First-principles data

| crystal | case | method | remark | result |
|---|---|---|---|---|
| α-quartz SiO$_{2}$(0001) surface bearing 9.7 geminal silanols per nm², with 3.5 OH per nm² then replaced by Cl | 1.44 nm² supercell | r2SCAN+rVV10 | - | avg. Bader partial charge prior to modification, surface Si binding 1 added Cl 3.35 e; mean Bader charge of surface Si bonded to 1 added Cl, after modification 3.29 e; ⟨d(Si–O)⟩ of the intact back bonds before modification for surface Si bonded to 1 of the added Cl atoms 1.620 Å; ⟨d(Si–O)⟩ of the intact back bonds after modification for surface Si bonded to 1 of the added Cl atoms 1.613 Å |
| a rearranged form of bare β-Ga2O3(010), after replacing 0.7 O per nm² by 2 F each | 1.37 nm² cell | r2SCAN+rVV10 | a rebuilt layer, which a real surface needn't reach | avg. Bader partial charge prior to modification, surface Ga binding 1 added F 1.94 e; mean Bader charge of surface Ga bonded to 1 added F, after modification 1.99 e; ⟨d(Ga–O)⟩ of the intact back bonds before modification for surface Ga bonded to 1 of the added F atoms 1.948 Å; ⟨d(Ga–O)⟩ of the intact back bonds after modification for surface Ga bonded to 1 of the added F atoms 1.916 Å |
| β-Si$_{3}$N$_{4}$(10$\bar{1}$0) with 1.5 HF/nm² adsorbed on the bare surface | 1.32 nm² supercell | r2SCAN+rVV10 | a rebuilt layer, which a real surface needn't reach | avg. Bader partial charge prior to modification, surface Si binding 1 added F 3.12 e; mean Bader charge of surface Si bonded to 1 added F, after modification 3.27 e; ⟨d(Si–N)⟩ of the intact back bonds before modification for surface Si bonded to 1 of the added F atoms 1.644 Å; ⟨d(Si–N)⟩ of the intact back bonds after modification for surface Si bonded to 1 of the added F atoms 1.716 Å |
| Si(111)(2×2) + 7.8 H/nm², adsorbed on the bare adatom–rest-atom surface | 1.53 nm² supercell | r2SCAN+rVV10 | a rebuilt layer, which a real surface needn't reach | avg. Bader partial charge prior to modification, surface Si binding 1 added H 0.01 e; mean Bader charge of surface Si bonded to 1 added H, after modification 0.66 e; average initial length of the Si–Si back bonds left unbroken by the modification, for surface Si atoms that bond to 1 added H 2.394 Å; average length of the unbroken Si–Si back bonds after surface modification, for surface Si atoms with 1 added H attached 2.346 Å |
| OH-terminated amorphous InGaZnO$_{4}$ (restructured, HCl uptake of 5.2 molecules nm⁻²) | 1.16 nm² supercell | r2SCAN+rVV10 | a rebuilt layer, which a real surface needn't reach; one patch of a glass that a learned potential made | avg. Bader partial charge prior to modification, surface Ga binding 1 added Cl 1.92 e; mean Bader charge of surface Ga bonded to 1 added Cl, after modification 1.89 e; ⟨d(Ga–O)⟩ of the intact back bonds before modification for surface Ga bonded to 1 of the added Cl atoms 1.864 Å; ⟨d(Ga–O)⟩ of the intact back bonds after modification for surface Ga bonded to 1 of the added Cl atoms 1.893 Å |
| initially bare bixbyite In2O3(111), after adsorbing 10.1 HCl per nm² | 1.78 nm² cell | r2SCAN+rVV10 | a rebuilt layer, which a real surface needn't reach | avg. Bader partial charge prior to modification, surface O binding 1 added H -1.26 e; mean Bader charge of surface O bonded to 1 added H, after modification -1.28 e; ⟨d(O–In)⟩ of the intact back bonds before modification for surface O bonded to 1 of the added H atoms 2.161 Å; ⟨d(O–In)⟩ of the intact back bonds after modification for surface O bonded to 1 of the added H atoms 2.219 Å |
| initially bare MgO(100), after adsorbing 17.0 HF per nm² | 1.41 nm² cell | r2SCAN+rVV10 | a rebuilt layer, which a real surface needn't reach | pre-modification mean Bader charge, lifted surface O bonded to 1 added H -1.74 e; average Bader atomic charge after the modification, for lifted surface O bonded to 1 of the added H -1.45 e; mean intact O–Mg back-bond length prior to modification for a raised surface O atom that binds 1 added H 2.098 Å; average post-modification O–Mg bond distance over the unbroken backbonds of lifted surface O coordinated to 1 added H 2.058 Å |
| TiN (100) surface, bare before adsorption, with 1.4 × 10¹⁴ H atoms/cm² adsorbed | 0.71 nm² supercell | r2SCAN+rVV10 | - | avg. Bader partial charge prior to modification, surface Ti binding 1 added H 1.84 e; mean Bader charge of surface Ti bonded to 1 added H, after modification 1.92 e; ⟨d(Ti–N)⟩ of the intact back bonds before modification for surface Ti bonded to 1 of the added H atoms 2.092 Å; ⟨d(Ti–N)⟩ of the intact back bonds after modification for surface Ti bonded to 1 of the added H atoms 2.145 Å |
| Cl/Pt(111) with 3.7 Cl atoms nm⁻² adsorbed on the originally clean surface | 0.80 nm² supercell | r2SCAN+rVV10 | r2SCAN+rVV10's magnetism here may be an artefact | avg. Bader partial charge prior to modification, surface Pt binding 1 added Cl -0.05 e; mean Bader charge of surface Pt bonded to 1 added Cl, after modification 0.11 e; average initial length of the Pt–Pt back bonds left unbroken by the modification, for surface Pt atoms that bond to 1 added Cl 2.782 Å; average length of the unbroken Pt–Pt back bonds after surface modification, for surface Pt atoms with 1 added Cl attached 2.797 Å |
| hydroxylated m-HfO$_{2}$(001) [7.6 bridging OH nm⁻², 3.8 OH nm⁻² → Cl] | 1.05 nm² supercell | r2SCAN+rVV10 | - | avg. Bader partial charge prior to modification, surface Hf binding 1 added Cl 2.69 e; mean Bader charge of surface Hf bonded to 1 added Cl, after modification 2.67 e; ⟨d(Hf–O)⟩ of the intact back bonds before modification for surface Hf bonded to 1 of the added Cl atoms 2.086 Å; ⟨d(Hf–O)⟩ of the intact back bonds after modification for surface Hf bonded to 1 of the added Cl atoms 2.099 Å |
| NiAl (110) surface, bare before adsorption, with 26.0 × 10¹⁴ H atoms/cm² adsorbed | 0.92 nm² supercell | r2SCAN+rVV10 | a rebuilt layer, which a real surface needn't reach | avg. Bader partial charge prior to modification, surface Ni binding 1 added H -1.76 e; mean Bader charge of surface Ni bonded to 1 added H, after modification -1.62 e; ⟨d(Ni–Al)⟩ of the intact back bonds before modification for surface Ni bonded to 1 of the added H atoms 2.480 Å; ⟨d(Ni–Al)⟩ of the intact back bonds after modification for surface Ni bonded to 1 of the added H atoms 2.477 Å |
| initially bare InP(110) surface at HCl coverage of 8.2 nm⁻² | 1.47 nm² supercell | r2SCAN+rVV10 | a rebuilt layer, which a real surface needn't reach | pre-modification mean Bader charge, lifted surface P bonded to 2 added H -0.82 e; average Bader atomic charge after the modification, for lifted surface P bonded to 2 of the added H 0.78 e; mean intact P–In back-bond length prior to modification for a raised surface P atom that binds 2 added H 2.509 Å; average post-modification P–In bond distance over the unbroken backbonds of lifted surface P coordinated to 2 added H 2.559 Å |
| Si$_{0.5}$Ge$_{0.5}$(100)-(2×1), each dimer atom carrying one H, after 3.3 HF per nm² have adsorbed | 1.23 nm² supercell | r2SCAN+rVV10 | a rebuilt layer, which a real surface needn't reach; one random arrangement of the alloy | pre-modification mean Bader charge, lifted surface Si bonded to 3 added F 0.76 e; average Bader atomic charge after the modification, for lifted surface Si bonded to 3 of the added F 2.55 e |
| Cl/Ag(111) with 1.2 Cl atoms nm⁻² adsorbed on the originally clean surface | 0.86 nm² supercell | r2SCAN+rVV10 | - | avg. Bader partial charge prior to modification, surface Ag binding 1 added Cl -0.02 e; mean Bader charge of surface Ag bonded to 1 added Cl, after modification 0.12 e; average initial length of the Ag–Ag back bonds left unbroken by the modification, for surface Ag atoms that bond to 1 added Cl 2.881 Å; average length of the unbroken Ag–Ag back bonds after surface modification, for surface Ag atoms with 1 added Cl attached 2.904 Å |
| initially bare monoclinic ZrO2(-111), after replacing 10.5 O per nm² by 2 F each | 1.33 nm² cell | r2SCAN+rVV10 | a rebuilt layer, which a real surface needn't reach | avg. Bader partial charge prior to modification, surface Zr binding 1 added F 2.69 e; mean Bader charge of surface Zr bonded to 1 added F, after modification 2.70 e; ⟨d(Zr–O)⟩ of the intact back bonds before modification for surface Zr bonded to 1 of the added F atoms 2.162 Å; ⟨d(Zr–O)⟩ of the intact back bonds after modification for surface Zr bonded to 1 of the added F atoms 2.145 Å |
| H/Ni(100) with 25.0 H atoms nm⁻² adsorbed on the originally clean surface | 0.96 nm² supercell | r2SCAN+rVV10 | a rebuilt layer, which a real surface needn't reach; its electronic state is in doubt | avg. Bader partial charge prior to modification, surface Ni binding 3 added H 0.00 e; mean Bader charge of surface Ni bonded to 3 added H, after modification 0.15 e; average initial length of the Ni–Ni back bonds left unbroken by the modification, for surface Ni atoms that bond to 3 added H 2.436 Å; average length of the unbroken Ni–Ni back bonds after surface modification, for surface Ni atoms with 3 added H attached 2.507 Å |
| restructured, hydroxylated h-La$_{2}$O$_{3}$(0001) surface bearing OH, after OH-to-Cl exchange at 10.0 sites per nm² | 1.20 nm² supercell | r2SCAN+rVV10 | a rebuilt layer, which a real surface needn't reach | pre-modification mean Bader charge, lifted surface La bonded to 4 added Cl 2.14 e; average Bader atomic charge after the modification, for lifted surface La bonded to 4 of the added Cl 2.11 e; mean intact La–O back-bond length prior to modification for a raised surface La atom that binds 4 added Cl 2.552 Å; average post-modification La–O bond distance over the unbroken backbonds of lifted surface La coordinated to 4 added Cl 2.281 Å |
| hydroxylated anatase TiO$_{2}$(001) with 4.7 singly coordinated OH per nm², after adsorbing 0.8 HF per nm² | 1.28 nm² supercell | r2SCAN+rVV10 | a rebuilt layer, which a real surface needn't reach | avg. Bader partial charge prior to modification, surface O binding 1 added H -1.17 e; mean Bader charge of surface O bonded to 1 added H, after modification -1.19 e |
| one-layer-thick MoS$_{2}$ with 2.9 × 10¹⁴ S atoms/cm² each replaced by 2 O | 1.40 nm² supercell | r2SCAN+rVV10 | a rebuilt layer, which a real surface needn't reach; this coverage is unstable against its neighbours, or a lower structure was missed | pre-modification mean Bader charge, lifted surface Mo bonded to 4 added O 1.33 e; average Bader atomic charge after the modification, for lifted surface Mo bonded to 4 of the added O 2.38 e |
| initially bare Cu(100), after adsorbing 15.8 O per nm² | 1.01 nm² cell | r2SCAN+rVV10 | a rebuilt layer, which a real surface needn't reach; r2SCAN+rVV10's magnetism here may be an artefact | avg. Bader partial charge prior to modification, surface Cu binding 2 added O 0.00 e; mean Bader charge of surface Cu bonded to 2 added O, after modification 0.53 e; average initial length of the Cu–Cu back bonds left unbroken by the modification, for surface Cu atoms that bond to 2 added O 2.512 Å; average length of the unbroken Cu–Cu back bonds after surface modification, for surface Cu atoms with 2 added O attached 2.623 Å |
| formerly bare AlN(10$\bar{1}$0) after exchanging 4.3 N per nm² for F at 3 F per N | 0.93 nm² supercell | r2SCAN+rVV10 | a rebuilt layer, which a real surface needn't reach | pre-modification mean Bader charge, lifted surface Al bonded to 3 added F 2.43 e; average Bader atomic charge after the modification, for lifted surface Al bonded to 3 of the added F 2.59 e; mean intact Al–N back-bond length prior to modification for a raised surface Al atom that binds 3 added F 1.760 Å; average post-modification Al–N bond distance over the unbroken backbonds of lifted surface Al coordinated to 3 added F 1.809 Å |
| initially bare wurtzite ZnO(10-10), after adsorbing 3.0 HBr per nm² | 1.34 nm² cell | r2SCAN+rVV10 | - | avg. Bader partial charge prior to modification, surface O binding 1 added H -1.24 e; mean Bader charge of surface O bonded to 1 added H, after modification -1.25 e; ⟨d(O–Zn)⟩ of the intact back bonds before modification for surface O bonded to 1 of the added H atoms 1.885 Å; ⟨d(O–Zn)⟩ of the intact back bonds after modification for surface O bonded to 1 of the added H atoms 2.042 Å |
| fluorinated rutile SnO2(110), with 4.7 terminal F and 4.7 bridging F per nm², after adsorbing 3.1 HF per nm² | 1.29 nm² cell | r2SCAN+rVV10 | a rebuilt layer, which a real surface needn't reach; sensitive to the slab's thickness | avg. Bader partial charge prior to modification, surface F binding 1 added H -0.70 e; mean Bader charge of surface F bonded to 1 added H, after modification -0.73 e |
| F/Mo(100) with 15.2 F atoms nm⁻² adsorbed on the originally clean surface | 0.79 nm² supercell | r2SCAN+rVV10 | r2SCAN+rVV10's magnetism here may be an artefact | avg. Bader partial charge prior to modification, surface Mo binding 3 added F -0.10 e; mean Bader charge of surface Mo bonded to 3 added F, after modification 1.00 e; average initial length of the Mo–Mo back bonds left unbroken by the modification, for surface Mo atoms that bond to 3 added F 2.713 Å; average length of the unbroken Mo–Mo back bonds after surface modification, for surface Mo atoms with 3 added F attached 2.879 Å |
| initially bare Al(110), after adsorbing 8.9 Br per nm² | 0.90 nm² cell | r2SCAN+rVV10 | a rebuilt layer, which a real surface needn't reach | avg. Bader partial charge prior to modification, surface Al binding 1 added Br -0.07 e; mean Bader charge of surface Al bonded to 1 added Br, after modification 0.43 e; average initial length of the Al–Al back bonds left unbroken by the modification, for surface Al atoms that bond to 1 added Br 2.788 Å; average length of the unbroken Al–Al back bonds after surface modification, for surface Al atoms with 1 added Br attached 2.781 Å |
| initially bare GaN(10-10), after adsorbing 6.1 HCl per nm² | 0.99 nm² cell | r2SCAN+rVV10 | - | avg. Bader partial charge prior to modification, surface Ga binding 1 added Cl 1.55 e; mean Bader charge of surface Ga bonded to 1 added Cl, after modification 1.67 e; ⟨d(Ga–N)⟩ of the intact back bonds before modification for surface Ga bonded to 1 of the added Cl atoms 1.867 Å; ⟨d(Ga–N)⟩ of the intact back bonds after modification for surface Ga bonded to 1 of the added Cl atoms 1.945 Å |